At the PBEsol level, Si: silicon with 3 B added and 4 Si removed, in charge state −1, structure 7de707 shows an energy relative to the initial configuration of -0.67 eV.
At the PBEsol level, HfO2: polar orthorhombic HfO2 with 1 Sr and 2 H added, and 1 Hf and 1 O removed, in charge state +1, structure 45a5d8 shows an energy relative to the initial configuration of -0.08 eV.